DFT results

crystal  symmetry  case  functional  remark  result
RhPd4Pt4  No. 8  -  DFT-r2SCAN  -  density of states N(E) averaged over approximately E_F ± 0.4 eV 1.599 states/eV per atom; ΔH_mix relative to RhPt8 (I4/mmm) and RhPd8 (I4/mmm) -23.15 meV/atom
Ca2RuH6  Fm-3m  (111) surface, 12.3 Å film  MACE-MPA-0 (machine-learned potential)  -  surface energy σ 0.58 J/m2
CaPtGe  No. 189  (10-10)-oriented surface, 6.1-Å-thick slab  DFT-HSE06  -  density of states N(E) averaged over approximately E_F ± 0.2 eV 0.332 states/eV per atom
Mg3HfZr12  No. 123  Cu-on-Mg substitution (Cu_Mg) (site 1 of 2), site fraction 1/6  r2SCAN+SOC  doubtful: it includes the strain energy of another functional's geometry  ΔE_sub 0.30 eV
UCaO4  R-3m  neutral U vacancy, 24-atom cell  DFT-PBEsol  -  maximum displacement of a host atom from its unrelaxed position 0.255 Å
Fe3Pt2  -  (001)-oriented film, thickness ≈ 9 Å, indexed as {100} in the underlying cubic cell, Ru substituted for the outermost Fe  vdW-DF-cx+SOC  -  total magnetic moment per atom 0.63 Bohr magnetons per atom
Ca2Pd4ZnGe3  No. 115  Ag-on-Pd substitution (Ag_Pd) (site 1 of 3), site fraction 1/16  DFT-HSE06  -  ΔE_sub 1.47 eV
VZnHgGa  No. 47  -  DFT-r2SCAN  -  mean atomic volume 15.6 A^3/atom
Rb2TiSb2  No. 72  -  PET-OMat-S (machine-learned potential)  -  polycrystalline shear modulus in the Voigt-Reuss-Hill approximation 5.92 GPa; VRH-averaged elastic modulus E 15.77 GPa; VRH Poisson's ratio 0.331; polycrystalline P-wave velocity 2.522 km s⁻¹; v_t (polycrystal) 1.267 km s⁻¹; Debye temperature Θ_D from the average sound velocity 122.1 K
LuIrAl  No. 189  (10-10)-oriented surface, 12.0-Å-thick slab  DFT-PBEsol  -  density of states N(E) averaged over approximately E_F ± 0.2 eV 0.718 states/eV per atom
SrMgGa  No. 62  -  SCAN+rVV10  doubtful: it includes the strain energy of another functional's geometry  formation energy per atom -0.35 eV per atom
WGe2  I4/mmm  -  DFT-PBEsol  -  mean atomic volume 14.9 A^3/atom